crystal & space group & case & functional & remark & result \\
\hline
ScY$_{3}$O$_{6}$ & #164 & in the ScIn$_{3}$O$_{6}$ lattice & PBE & doubtful & hole conductivity effective mass (directional harmonic mean) 2.857 m_0 \\
AlB$_{2}$N$_{2}$Sb & #8 & - & rVV10 & - & unit-cell edge length a 5.585 Å; lattice parameter b 7.739 Å; c lattice constant 5.051 Å; density 3.383 g/cm^3; average distance from each atom to its closest neighbor 1.666 Å; cell angle beta (conventional cell) 116.9 deg \\